Calculations on an O atom (bonded to 2 In and 1 Ga at 1.83 to 2.20 Å) in non-crystalline InGaZnO4 formed by cooling at 3 kelvin per picosecond (defect-free, quenched sample 1) with r2SCAN (remark: such values missed their lab check; a learned potential made the glass) yield a C_Q(¹⁷O) of -5.05 MHz and a quadrupolar asymmetry of 0.69.